First-principles data

compound; symmetry; case; functional; remark; result
α-Al2O3; R-3c; N on O's site next to Si on Al's site, in its lowest form at each charge; r²SCAN; not checked against measurements; "V_rel (q = -2, E_F = VBM) 12.3 Å³; relaxation volume in charge state -2 with the Fermi level at the conduction band minimum -3.6 Å³; gradient of formation energy against tensile biaxial strain, (001) plane, charge -2, p-type limit (E_F at VBM) -528 meV/%; strain sensitivity of the defect formation energy under [100] uniaxial tensile stress, signed minimum over orientations (q = -2, Fermi level at VBM) -195 meV/%; maximum strain derivative of the defect formation energy over orientations, uniaxial tension along [100], charge state -2, Fermi level at the VBM -175 meV/%"
F/NH-terminated β-Si₃N₄(0001) (6.0 F/nm², 6.0 NH/nm²); -; "etch step (*N)2SiF2 + HCl(g) → (*N)SiClF2 + *NH (HCl breaking the Si-N back bond; once the site has reacted with 1 HF; the site also has a dative bond to *NH2), simulation cell of 1.50 nm²"; r2SCAN+rVV10; other bonds change too; shift in the cell's outward dipole moment in the adsorbed-product state, referenced to the surface before the step 0.05 e Å
rutile germanium oxide; -; vacancy–N defect pair (Va_{O}–N_{O}), charge 0, spin 1/2, about C2v symmetry, nucleus: O with 3 Ge at 1.87 to 1.93 Å, 3.99 Å from the atom with the most spin, mean of 4 alike; DD-PBE0 on HSE06 geometries; this charge is never the stable one; "isotropic ¹⁷O HFCC -23.3 MHz; ¹⁷O anisotropic HFCC A_aniso (A∥ = A_iso + 2A_aniso) -1.95 MHz; quadrupolar coupling constant χ of oxygen-17 7.79 MHz; Voronoi spin population of the atom 0.019 electrons"
tetragonal TiAl (titanium monoaluminide); P4/mmm; self-supporting film (orientation (111), thickness 3.01 nm), 13 atomic layers thick, transport along [112̄] at 300 K, indices refer to the four-atom unit cell; RPBE on rescaled r2SCAN geometries; "not checked against measurements; functionals differ widely on its moments"; "width-normalized ballistic conductance at ΔE_F = -0.2 eV 19.6 G₀/nm; width-normalized ballistic conductance at ΔE_F = -0.1 eV 18.3 G₀/nm; width-normalized ballistic conductance at ΔE_F = +0.1 eV 19.3 G₀/nm; width-normalized ballistic conductance at ΔE_F = +0.2 eV 20.2 G₀/nm"
amorphous indium gallium zinc oxide with an atomic ratio of In:Ga:Zn = 1:1:2; -; "O atom (bonded to 3 In; 3.31 Å from the defect) at an O vacancy with one H 2.4 Å away (charge -1; as H on metal; the missing O was bonded to 1 In, 1 Ga and 2 Zn; the metals nearest to the vacant site are Zn at 1.5 Å, Zn at 1.6 Å, In at 2.0 Å, Ga at 3.0 Å and Ga at 3.6 Å)"; r²SCAN; "such values missed their lab check; a learned potential made the glass; it may ionize in a larger cell; metals trap two of the electrons, and in HSE06 such forms are almost never as stable as charge +1; includes a lasting rearrangement of the glass"; "electric quadrupole coupling constant C_Q of the O-17 nucleus 3.46 MHz; EFG asymmetry parameter η 0.36"
SiH(GeH₃)₂–GeH₃ + H2O (aqueous Si–Ge cleavage assisted by H₃PO₄, SiGe cluster model); -; 3 extra explicit H2O, [etchant] = 1 M, direct route, no adduct; LC-ωPBE-D3(BJ)/SMD//B3LYP-D4; "this method missed its lab check; the change with temperature is unreliable; ωB97M-V's barriers for Ge and SiGe are far above those from measured etch rates"; "log10 k (Eyring, per bond, k in s⁻¹, 80 °C, 1 M etchant) -10.0; log10 k (Eyring, per bond, k in s⁻¹, 160 °C, 1 M etchant) -7.6"
cubic scandium(III) oxide; -; vacancy–F defect pair (Va_{Sc}–F_{O}), charge -2, on the Sc site with 6 O at 2.12 Å, atom: F with 3 Sc at 2.11 to 2.24 Å and 2 O at 2.63 to 2.65 Å, part of the defect; r²SCAN; -; ground-state partial charge on fluorine from Bader analysis -0.81 e
wurtzite gallium(III) nitride; -; vacancy–Si defect pair (Va_{Ga}–Si_{Ga}), spin state with total moment 1 μB for defect charge -1 and 0 μB for defect charge -2; r²SCAN; -; "mass-weighted displacement ΔQ between charge states -1 and -2 1.41 amu^½ Å; ΔR_max between charge states -1 and -2 0.09 angstrom"
short-circuited TiB₂(0001)/Zn₀.₆₇Mg₀.₃₃O(0001)/TiB₂(0001) capacitor with a wurtzite film and B-terminated electrodes; -; TiB₂ of AlB₂ structure type constrained to the film's in-plane cell, ordered alloy 8 cationic layers thick with minority cations along zigzag chains, one domain, sharp interfaces; LDA on r2SCAN+rVV10 geometries; "the same calculation in r2SCAN+rVV10 missed its lab check; the electrode is strained by up to 7.3%; an electrode reconstructed; carriers spilled into the film in r2SCAN+rVV10, so barriers and fields reflect a pinned band edge, not the interface; includes any change in the interface's bonding"; n-type Schottky barrier for P away from the electrode relative to P toward it -2.07 eV
the hcp Ru(0001) / 4 atomic planes of W2N (fcc metal with ordered N in half of its octahedral holes)(001) / hcp Ru(0001) junction; -; listed from the bottom up, matched at 15:5:15 surface cells, strained by up to 2.4%, each crystal's close-packed rows turned from the last one's by 4° then 4°; r²SCAN; "this method missed its lab check; an idealized interface; a layer is distorted or partly rebuilt; it has moments that may be an artifact; a lower structure may exist"; interfacial work of adhesion between W₂N and the underlying Ru 4.72 J m⁻²
gallium zinc oxide (amorphous, 1 Ga per 5 Zn); -; "Zn atom (bonded to 4 O; 3.85 Å from the defect) at interstitial H (charge +1; as a hydroxyl; nearest metals Zn at 2.4 Å, Zn at 2.4 Å, Zn at 2.5 Å, Zn at 2.5 Å and Zn at 2.7 Å)"; HSE06 on r2SCAN geometries; "such values missed their lab check; a learned potential made the glass"; ⁶⁷Zn quadrupolar coupling constant C_Q -6.9 MHz
RhAl; Pm-3m; Fe on Al's site; optB86b-vdW on r2SCAN geometries; not checked against measurements; heat of solution of iron (references: bulk Fe and bulk Al) 1.91 eV
V_O–H complex near the o-Hf₀.₅Zr₀.₅O₂(100)/a-SiO₂ interface; -; at a depth of 1.8 Å in orthorhombic Hf₀.₅Zr₀.₅O₂, measured from interface 2; HSE; "one site in one model; the passivant doesn't stay bonded at the defect; its depth differs with its charge; this method missed its lab check"; isotropic hyperfine coupling constant A_iso of the 91Zr nucleus with the most spin density, charge state +2 -91.9 MHz
bixbyite yttrium(III) oxide; -; O–Zr defect pair (Oᵢ–Zr_{Y}), charge 0, spin 1/2, on the Y site with 6 O at a mean 2.28 Å, about C1 symmetry, nucleus: Y with 7 O at 2.24 to 2.48 Å, 2.3 Å from the atom with the most spin; DD-PBE0 on HSE06 geometries; this charge is never the stable one; Voronoi spin population of the atom -0.006 electrons
monoclinic HfO2; P21/c; La on Hf's site next to Nb on Hf's site, charge +2, spin 1, about C1 symmetry, nucleus: Hf with 7 O at 2.02 to 2.51 Å, 6.39 Å from the atom with the most spin; HSE; the isotropic part lacks core polarization; "isotropic component of the ¹⁷⁷Hf hyperfine tensor -10.9 MHz; axial part (A∥ − A_iso)/2 of the ¹⁷⁷Hf hyperfine tensor -0.47 MHz"
hydroxylated hexagonal La2O3(0001), with 10.0 OH per nm²; -; "B atom (in B2H6; bonded to 4 H) of reacted B2H6 (rearranged), coverage 0.83 per nm²"; r2SCAN ΔSCF on r2SCAN+rVV10 geometries; "its lab check passed, but had no case like this; one of several forms of this termination; the surface is metastable, as it has a lower form; other products may be lower; a little less sure, as it converged slowly"; B 1s core ionization energy (relative to the vacuum level of the surface with no adsorbate, calibrated using one experimental peak) 192.06 eV